First-principles data

At the r2SCAN level, tetragonal CaCu₉Cd₂ (P4/mbm, No. 127) shows a lattice constant a of 8.300 Å, a lattice constant c of 5.028 Å, a density of 8.023 g/cm³, a mean distance to the nearest neighbour of 2.549 Å and a shortest distance between two atoms of 2.441 Å. According to PBEsol, monoclinic KRuPb₂O₆ (P2₁/c, No. 14) has a lattice constant a of 5.629 Å, a lattice constant b of 6.274 Å, a lattice constant c of 10.03 Å, a density of 7.332 g/cm³, a mean distance to the nearest neighbour of 2.053 Å and a β of the conventional cell of 123.7 °. At the r2SCAN level, trigonal Hf₈Al₄CN₃ (P3̄m1, No. 164) shows a lattice constant a of 3.198 Å and a lattice constant c of 28.49 Å. At the PBEsol level, Ta substituting for Y in Y2PTe (P63/mmc) (1 in 16) shows a lattice constant a of 4.023 Å, a lattice constant c of 13.94 Å, a mean distance from the doped site to its 6 nearest neighbours of 2.802 Å and a change in volume per atom of -2.087 %.